Simulation summary

HSEsol run on Ag₄Al₃ [I4mm, #107], Si dopant on an Al site (site 1 of 3), 1 in every 15 substituted (remark: doubtful) finished: DOS near E_F (about ±0.4 eV) = 0.283 states/eV per atom